Calculated properties

Task: estimate the DD-r2SCAN result for the bismuth-carbon pair (BiSi–CSi) in diamond cubic silicon (net spin 0 μB at charge +1 and 1 μB at charge 0) (remark: such values missed their lab check).
Answer: emission width at 0 K (electron capture at charge +1) 0.13 eV and emission width at 0 K (hole capture at charge 0) 0.23 eV

Q: What does DD-r2SCAN give for the tin-hydrogen pair (Sn_Hf–H_i) in monoclinic hafnium oxide (P2_1/c) (net spin 1 μB at charge -2 and 0 μB at charge -3) (remark: one charge is never the lowest (negative U); the pair isn't bound at some charges; the host also self-traps holes; such values missed their lab check)?
A: The emission width at 0 K (hole capture at charge -3) is 0.51 eV.

Task: estimate the DFT (r2SCAN) result for carbon at the oxygen position (CO) in monoclinic zirconia (P2_1/c) (on the O site with 3 Zr neighbours at a mean 2.09 Å, net spin 2 μB at charge +2 and 1 μB at charge +1, in a metastable form at charge +1) (remark: one charge is never the lowest (negative U); the spin is unsure; such values missed their lab check).
Answer: emission width at 0 K (electron capture at charge +2) 0.51 eV

Q: What does hybrid DFT (HSE06) give for Sr on Al's site in wurtzite AlN (P63mc) (net spin 3 μB at charge +2 and 2 μB at charge +1, in a metastable form at charge +1) (remark: the spin is unsure; such values missed their lab check)?
A: The emission width at 0 K (electron capture at charge +2) is 0.37 eV.